Calculated properties

* dissociation of adsorbed N₂H₄ into 2 adsorbed NH₂ on Ru(10-15) with 8.9 preadsorbed NH per nm², 1.35 nm² cell: rev-vdW-DF2 (remark: this method missed its lab check on clean surfaces' barriers; the layer rearranges into a higher form than its reference, and a lower one may exist; any barrier to entering the layer is left out) apparent activation energy relative to the gas-phase reactant -0.47 eV
* *MoO₂F₂ → *MoOF₂ + *O on Mo(110) predosed with oxygen to 10.7 atoms nm⁻², 1.12 nm² cell: RPBE//rev-vdW-DF2 (remark: the layer has a lower arrangement that the search missed; the barrier may be far too high, as the path may not begin at the reactant's lowest pose; the layer rearranges into a higher form than its reference, and a lower one may exist) apparent activation energy relative to the gas-phase reactant 0.38 eV
* surface reaction SiH₂I₂* → SiH₂I* + I* on silicon-terminated CoSi₂(111) precovered with 3.6 CO/nm², 1.12 nm² cell: optB88-vdW//rev-vdW-DF2 (remark: the same calculation in rev-vdW-DF2 missed its lab check on clean surfaces' barriers; any barrier to entering the layer is left out) apparent activation energy relative to the gas-phase reactant -0.25 eV
* the reaction Rh(CH2CHCH2)(CO)2* → Rh(CH2CHCH)(CO)2* + H* on Rh(211) precovered with 1.9 CH2CHCH2 per nm², 1.07 nm² cell: r²SCAN+rVV10//rev-vdW-DF2 (remark: the same calculation in rev-vdW-DF2 missed its lab check on clean surfaces' barriers; the slab's lower magnetic state isn't used) apparent activation energy relative to the gas-phase reactant -3.82 eV, TS energy shift, covered minus clean surface, gas-referenced 0.68 eV
* the reaction Al(CH3CH(CH2)CH3)3* → Al(CH3CH(CH2)CH3)2* + CH3CH(CH2)CH3* on Al/Sc-terminated Al3Sc(111) precovered with 2.5 (Cp) per nm², 2.03 nm² cell: RPBE//rev-vdW-DF2 (remark: the surface itself rearranges; any barrier to entering the layer is left out) apparent activation energy relative to the gas-phase reactant 2.33 eV
* reaction Ir(hfac)(CO)2* → Ir(CO)2* + hfac* on Ir(111) precovered with 5.6 NH per nm², 1.61 nm² cell, hfac: hexafluoroacetylacetonate: rev-vdW-DF2 (remark: this method missed its lab check on clean surfaces' barriers; the layer has a lower arrangement that the search missed; the barrier may be too high, as the path starts above the reactants' lowest state; counts from the reactant's rearranged layer; the top may be too high, as its layer is in a higher form than the reactant's; the search may have missed a lower arrangement of the layer) apparent activation energy relative to the gas-phase reactant -1.11 eV